First-principles data

1. ZnGa2SnP4 (I-4, No. 82): HSE06+D3 magnetic moment 0.00 Bohr magnetons per atom
2. Mo3B4 (Immm, No. 71), (121) slab: DFT-PBEsol surface formation energy 2.31 J/m²
3. Mg2TiTaWN5 (P63mc, No. 186): r2SCAN, for the best-conducting or the mean polarisation (remark: above a zero of ε1 at 1.44 eV that is too damped to count) E_pl of the lowest plasmon mode (best-conducting or average polarization) 22.62 eV
4. Rb2Te2 (P-62m, No. 189): r2SCAN+rVV10 bulk modulus B 14 GPa
5. Ti2Pt2SnSi (I-42d, No. 122), temperature: 300: Boltzmann equation in PET-OMat, on a structure that the potential relaxed and DFT didn't mean LTC at 300 K (phonon Boltzmann equation, machine-learned force field) 14.44 W m⁻¹ K⁻¹, lattice thermal conductivity along the most conductive direction at 300 K from the Boltzmann transport equation with a machine-learned potential 14.84 W m⁻¹ K⁻¹, smallest eigenvalue of κ_lat (ML potential, phonon BTE, T = 300 K) 13.64 W m⁻¹ K⁻¹, κ_L anisotropy (max/min) at 300 K from the phonon BTE with an ML potential 1.09, average isotopically pure lattice thermal conductivity at 300 K (BTE, machine-learning potential) 14.73 W m⁻¹ K⁻¹, average phonon broadening relative to mode frequency at 300 K from the BTE with a machine-learning force field 0.51 %
6. Au3Hg (Pmma, No. 51), (012) slab: DFT-r2SCAN surface formation energy 0.63 J/m²
7. In5AlS9 (P63cm, No. 185): r2SCAN+rVV10 magnetic moment 0.00 Bohr magnetons per atom
8. V5S8 (C2/m, No. 12): DFT-r2SCAN ρ_calc 3.76 g/cm³, formation energy ΔE_cp relative to the most competing phases -21 meV per atom, energy of cohesion 4.81 eV per atom [experiment: density = 3.9 g/cm³ (single crystal, F2/m setting, measured density)]
9. GeAs2Te4 (R-3m, No. 166): r2SCAN+D4 magnetic moment 0.00 Bohr magnetons per atom
10. orthorhombic Sr2Ge (Pnma, No. 62): DFT-r2SCAN bulk modulus B 30 GPa
11. Cd4SnGe2SiAs8 (P-4, No. 81): r2SCAN+rVV10 magnetic moment 0.00 Bohr magnetons per atom
12. Na2ZnSnS4 (Pc): r2SCAN+rVV10 maximum acousto-optical figure of merit n⁶p²/(ρv³) for longitudinal sound waves 13.86 10⁻¹⁵ s³/kg, maximum Brillouin figure of merit n⁷p²/(ρv) 337.3 10⁻⁹ m² s/kg
13. Pd3CuZn5 (P-31m): DFT-r2SCAN ρ_calc 9.57 g/cm³, formation energy ΔE_cp relative to the most competing phases 38 meV per atom, energy of cohesion 3.02 eV per atom, total density of states (TDOS) at E_F 0.32 per eV per atom
14. TiMo3N4 (P-6m2, No. 187): DFT-r2SCAN bulk modulus B 355 GPa
15. WO3 (Pbcm, No. 57): DFT-r2SCAN κ_L along a at 300 K (BTE, r2SCAN) 10.16 W m⁻¹ K⁻¹, b-axis lattice thermal conductivity at 300 K from the Boltzmann transport equation with r2SCAN 5.91 W m⁻¹ K⁻¹, κ_L,c(300 K) from DFT (r2SCAN) + phonon BTE 7.46 W m⁻¹ K⁻¹, phonon mean free path at 50% cumulative lattice thermal conductivity at 300 K (BTE, r2SCAN) 14.8 nm, average lattice thermal conductivity κ_L at 300 K without isotope scattering (Boltzmann transport equation, r2SCAN) 7.16 W m⁻¹ K⁻¹, 4ph scattering rate Γ_4ph normalised by the total rate for heat-carrying modes at 300 K (BTE with r2SCAN force constants) 8.4 %
16. In5Pb2Te2 (P4/nmm, No. 129), compare: mixture: DFT (LDA) LDA equilibrium volume 28.40 Å^3/atom, formation energy in the local density approximation -0.126 eV per atom
17. Ir2B3 (P63/mmc, No. 194), wavelength: 633, thickness: 10: DFT-r2SCAN CIE b* 2, CIELAB chroma 3, integrated solar absorptance A_sol of an optically flat surface 42 %, daylight transmittance at a film thickness of 10 nm 28 %, spectral bandwidth of optical hyperbolicity 0.00 eV, reflectivity difference ΔR between polarisations at λ = 633 nm 24 points
18. Ca3Pd2O6 (C2/c, No. 15): DFT-r2SCAN rigidity modulus 50 GPa, Young's modulus 132 GPa
19. Sc2Ga2Hf5O16 (C2/m, No. 12), (001) slab: DFT-r2SCAN surface formation energy 0.93 J/m²
20. Nb2V4O9 (P-3c1): r2SCAN+U with independent particles and r2SCAN+U's gap variation of the optical absorption onset with polarisation 0.09 eV, high-frequency dielectric constant ε_∞ in the independent-particle approximation 11.77, α(589 nm) 54.24 per μm, theoretical maximum solar cell efficiency for a film 30 nm thick 17.8 %
21. YWO3N (P41), (112) surface: DFT-r2SCAN surface formation energy 1.12 J/m²
22. Li2Mg2InGa3Al2Te8 (P21): r2SCAN+rVV10 magnetic moment 0.00 Bohr magnetons per atom
23. Y4C3 (I-43d, No. 220): DFT-r2SCAN κ_L along a at 300 K (BTE, r2SCAN) 3.88 W m⁻¹ K⁻¹, b-axis lattice thermal conductivity at 300 K from the Boltzmann transport equation with r2SCAN 3.88 W m⁻¹ K⁻¹, κ_L,c(300 K) from DFT (r2SCAN) + phonon BTE 3.88 W m⁻¹ K⁻¹, phonon mean free path at 50% cumulative lattice thermal conductivity at 300 K (BTE, r2SCAN) 5.7 nm, average lattice thermal conductivity κ_L at 300 K without isotope scattering (Boltzmann transport equation, r2SCAN) 3.89 W m⁻¹ K⁻¹, 4ph scattering rate Γ_4ph normalised by the total rate for heat-carrying modes at 300 K (BTE with r2SCAN force constants) 27.6 %
24. NaBa3O2 (Pmmn, No. 59): DFT-r2SCAN heat of formation -1.80 eV per atom
25. Hf2Ta2C2AsP (P-6m2, No. 187): DFT-r2SCAN average volume per atom 14.5 Å^3/atom
26. K3CuO3 (P-1), temperature: 300: DFT-HSE06 largest principal value of the lattice thermal conductivity tensor at 300 K (HSE06, phonon BTE) 2.07 W m⁻¹ K⁻¹, average lattice thermal conductivity without isotope scattering at 300 K from the Boltzmann transport equation using HSE06 1.52 W m⁻¹ K⁻¹, relative contribution of four-phonon processes to the scattering of heat-carrying modes at 300 K, from the Boltzmann transport equation with HSE06 18.7 %, mean free path above which phonons carry half of the heat at 300 K (Boltzmann transport, HSE06) 7.9 nm, BTE-calculated a-axis lattice thermal conductivity κ_L at T = 300 K at the HSE06 level 1.58 W m⁻¹ K⁻¹, lattice thermal conductivity along the b axis at 300 K from the Boltzmann transport equation with HSE06 1.42 W m⁻¹ K⁻¹
27. TiSi39C40 (Pm, No. 6), (10-2) slab: DFT-r2SCAN (remark: may be polar) surface formation energy 3.62 J/m²
28. Ru2GeSi (P21), temperature: 600, bands: hse06: Boltzmann transport at a constant relaxation time (r2SCAN's bands fitted to HSE06's, with spin-orbit coupling) undoped Seebeck coefficient at 600 K 33 uV/K
29. alpha-SeO2: HSE06, on the structure from r2SCAN+rVV10 optical dielectric constant ε_∞ calculated with HSE06 3.72
30. TiNb2Cu (P4/nmm): DFT-r2SCAN heat of formation -0.05 eV per atom
31. Ta2WSi6 (I4/mmm), (105) surface: r2SCAN+rVV10 surface formation energy 2.50 J/m²
32. PHF4 (P21/c, No. 14): r2SCAN+rVV10 rigidity modulus 7 GPa, Young's modulus 19 GPa